DFT results

We ran LAK on r2SCAN geometries on GaP (F-43m) with Tl replacing 3.12% of the Ga atoms (7.7×10²⁰ cm⁻³) (periodic charge-neutral doping, pristine r2SCAN lattice constants, SOC not included) (remark: not checked against measurements) and found that its energy of the conduction valley at L relative to the band edge (undoped host) is 0.230 eV, its change on doping in the energy of the conduction valley at L relative to the band edge is -0.011 eV, its energy of the conduction valley at Γ relative to the band edge (undoped host) is 0.665 eV and its change on doping in the energy of the conduction valley at Γ relative to the band edge is -0.028 eV.